DFT results

## 2H-aluminum nitride, pair made of a lithium atom occupying an aluminum lattice site and a nitrogen monovacancy, charge -2, spin 1/2, about Cs symmetry, nucleus: N with 4 Al at 1.88 to 1.90 Å, 1.9 Å from the atom with the most spin
DD-PBE0 on HSE06 geometries results
remark: the sign means little, as η is near 1
quadrupolar coupling constant C_Q for nitrogen-14: 0.10 MHz

## alpha-gallium nitride, iridium interstitial, charge +2, spin 1/2, about Cs symmetry, nucleus: N with 1 Ir at 1.74 Å and 2 Ga at 1.90 to 2.12 Å, 1.74 Å from the atom with the most spin
HSE06 results
remark: this charge is never the stable one; the sign means little, as η is near 1
quadrupolar coupling constant C_Q for nitrogen-14: -2.73 MHz
asymmetry parameter of the electric-field-gradient (EFG) tensor: 0.99